formula; symmetry; system; functional; remark; result
cyclic adsorbate CH(SiH)CHCHCHCH on the Si termination of TiSi(210) (lattice constants a > c > b); -; -; rev-vdW-DF2; -; "shortest bond from adsorbate Si to surface Si 2.34 Å; shortest Si–Ti bond length between adsorbate and surface 2.49 Å; shortest H–Ti bond length between adsorbate and surface 2.07 Å; Si–H bond distance in the adsorbate 1.60 Å; Si–C bond distance in the adsorbate 1.98 Å; longest intra-adsorbate C-C bond length 1.49 Å"
zinc-blende Ge0.5Si0.5; F-43m, cubic; tantalum incorporated on the germanium sublattice (Ta_Ge), ordered model, charge -1, 2 unpaired electrons, no free-carrier scattering, 1e20 defects/cm³; PBEsol (partly with r2SCAN force constants) + T-matrix and Boltzmann transport; "the same calculation in r2SCAN missed its lab check on dopants that give free carriers; leaves out scattering by the defect's spin or reorientation; from a small supercell, whose images affect the defect strongly; the real, disordered material conducts heat much less well"; "reduction in lattice thermal conductivity at 300 K 68 %; thermal resistivity increment ΔW (300 K) 20 m K/kW"
amorphous InGaZnO4 with a low mass density of 5.53 g cm⁻³; -; "Zn atom (bonded to 4 O; 3.09 Å from the defect) at an O vacancy holding one H (charge +1; as H on metal; the missing O was bonded to 1 In and 2 Zn; nearest metals Zn at 1.5 Å, Zn at 1.6 Å, In at 2.5 Å, Ga at 2.9 Å and Zn at 3.4 Å)"; r2SCAN meta-GGA; "not checked against measurements; a learned potential made the glass; without the cell's charged background, about 0.2 eV higher per unit of positive charge; with the core hole its sign may differ"; "Zn 1s binding energy shift without final-state effects, relative to the Zn average in the defect-free film -0.03 eV; Zn 1s binding energy shift in the initial-state approximation, relative to the same atom without the defect -0.30 eV"
wurtzite CdSe; P63mc; La on Cd's site; r2SCAN+rVV10 with HSE06 band edges + a hydrogenic model with r2SCAN's band mass; "spin-orbit coupling matters here, and is left out; less sure for a partly filled d or f shell; this method missed its lab check"; "(+/0) level relative to the valence band maximum 1.57 eV; (+/0) level's depth below the conduction band minimum 0.02 eV"
interstitial H in a non-crystalline In-Ga-Zn mixed oxide (In:Ga:Zn = 4:1:1 by moles of metal); -; charge -1, with H bonded to In at 1.83 Å, Zn at 2.11 Å, and 2.58 Å from the nearest O; r2SCAN meta-GGA; "a learned potential made the glass; this method's wavenumbers just missed their lab check"; "highest-frequency H vibrational mode (harmonic) 1471 cm^-1; Bader atomic charge of H -0.45 e"
beta-trisilicon tetranitride; -; oxygen interstitial (O_i), in the lowest form on its migration path; r2SCAN meta-GGA; "a rival form or path lies close; not checked against measurements"; "lowest principal elastic dipole moment at charge -2 and EF = Ev (positive sign: defect expands the lattice) -0.7 eV; intermediate principal value of the force dipole tensor (elastic dipole, positive for dilation of the crystal) in the -2 charge state, EF at the valence band top 2.9 eV; largest elastic dipole eigenvalue at charge -2, Fermi energy at the valence-band maximum (positive if the lattice expands) 16.2 eV"
pristine Ir(111); -; "surface Ir atom (bonded to H and 9 Ir; level with the adsorbate-free surface's top heavy atom; one of 5 alike) beside reacted H2Se (split into Se (on Ir) and 2 × H (on Ir)), coverage 0.98 per nm²"; r2SCAN ΔSCF on r2SCAN+rVV10 geometries; "its lab check passed, but had no case like this; other products may be lower"; "Ir 4f7/2 BE (vs. EF, one-point calibration to experiment) 60.35 eV; ΔBE(Ir 4f7/2) vs. the substrate peak -0.45 eV; initial-state Ir 4f7/2 chemical shift referenced to the substrate signal -0.45 eV; core-hole screening contribution to the Ir 4f7/2 BE shift relative to the substrate signal 0.00 eV"
amorphous oxide with a metal composition of In:Ga:Zn = 1:2:1; -; "O atom (bonded to 1 In and 2 Zn; 3.04 Å from the defect) at an O vacancy (charge +2; the missing O was bonded to 1 Ga and 3 Zn; nearest metals Zn at 2.2 Å, Zn at 2.4 Å, Ga at 2.7 Å, Zn at 2.9 Å and In at 3.5 Å)"; r2SCAN meta-GGA; "not checked against measurements; a learned potential made the glass; without the cell's charged background, about 0.2 eV higher per unit of positive charge; with the core hole its sign may differ"; "O 1s binding energy shift without final-state effects, relative to the O average in the defect-free film -0.38 eV; O 1s binding energy shift in the initial-state approximation, relative to the same atom without the defect 0.36 eV"